First-principles data

r2SCAN+rVV10 run on Rb2GaAlTe4 (Fddd) finished: field gradient Vzz (Te) = -31.2 ×10²¹ V/m², field gradient's asymmetry (Te) = 0.65